[r²SCAN+rVV10] PuPbRb2Te4 (space group No. 10): mean Bader basin volume (Rb) = 30.4 Å³, mean Bader basin volume (Pb) = 27.9 Å³, mean Bader basin volume (Pu) = 22.7 Å³, mean Bader basin volume (Te) = 49.6 Å³
[r²SCAN+U] RbMoO5PCl (space group No. 129): mean Bader basin volume (Rb) = 28.0 Å³, mean Bader basin volume (Mo) = 10.1 Å³, mean Bader basin volume (P) = 2.8 Å³, mean Bader basin volume (O) = 16.3 Å³, mean Bader basin volume (Cl) = 33.1 Å³